Computed values

| compound | system | theory | remark | harmonic wavenumber [1/cm] |
|---|---|---|---|---|
| low-cristobalite SiO2(101) (single-silanol coverage: 4.9 nm⁻²) | band of the skeletal bend at Ru bonded to six C and O (mixed with the skeletal bend at C bonded to O and Ru; skeletal bend at CH bonded to two C and Ru; one mode per cell) at the reacting site after the step Ru(chd)(CO)3 → Ru(chd)(CO)2* + CO (chd = 1,3-cyclohexadiene), cell covering 1.6 square nanometres | r²SCAN+rVV10 | such values missed their lab check in r2SCAN+rVV10; the product may have lower forms | 603 |